{"compound": "calcite-type NiCO3", "system": "uniaxial strain ε = +2% along [11-20]", "method": "r2SCAN", "net magnetic moment μ [μB/atom]": 0.00}
{"compound": "VSn2", "space_group": "P6_422, hexagonal", "method": "r²SCAN+rVV10", "net magnetic moment μ [μB/atom]": 0.33}
{"compound": "NiI2", "space_group": "C2/m, monoclinic", "method": "r²SCANh", "net magnetic moment μ [μB/atom]": 0.00}
{"compound": "Sr2TiMoO6", "space_group": "I4/m, tetragonal", "system": "+2% biaxial strain parallel to (110)", "method": "PBEsol", "net magnetic moment μ [μB/atom]": 0.00}